Calculated properties

- Ta4NbW [C2/m, #12]: HSE calculated band gap 0.00 eV
- TiIr [Cmcm, #63]: GGA-PBEsol formation enthalpy -0.86 eV atom⁻¹
- Ca3SnS4 [P4/mmm, #123], at a pressure of 6 GPa: HSE ρ_calc 3.511 g/cc, mean NN distance 2.775 Å, avg. 1NN shell distance (Ca site) 3.074 Å
- Se2PtS6 [C2/m, #12]: LDA (remark: doubtful: it includes the strain energy of another functional's geometry) formation enthalpy -0.11 eV atom⁻¹
- K2ScSbTe3S [Pm, #6]: SevenNet-0+D3(BJ) (machine-learned potential) polycrystalline shear wave velocity 1.665 km/s, Debye temperature derived from elastic moduli 176.6 K
- Sn3Ge3S3TeSe2 [Cm, #8]: GGA-PBEsol K0 46 GPa
- MgYAu2Cd2 [P-3m1, #164]: HSE wavenumber of the lowest-lying optical phonon at the Brillouin zone centre (negative if imaginary) 48.52 1/cm
- Ge3Si6C [Cm, #8], +3% [001] uniaxial strain: HISS calculated direct gap Eg,dir 1.261 eV, strain-induced change in total energy 11.59 meV atom⁻¹, σ_uniaxial (tensile > 0) 6.648 GPa
- Cs2H2FCl3 [Fmm2, #42]: LDA formation enthalpy -1.75 eV atom⁻¹
- CuAl2AsSe2 [I-4m2, #119]: r²SCAN electron effective mass m* 0.21 mₑ
- B1 PbSe, under biaxial strain of -1.2% in the (110) plane: vdW-DF2 strain-induced change in total energy 2.400 meV atom⁻¹, mean in-plane stress σ∥ (positive = tensile) -0.977 GPa
- Sc3In3TiSe8 [R-3m]: optB88-vdW (remark: doubtful: it includes the strain energy of another functional's geometry) formation enthalpy -1.24 eV atom⁻¹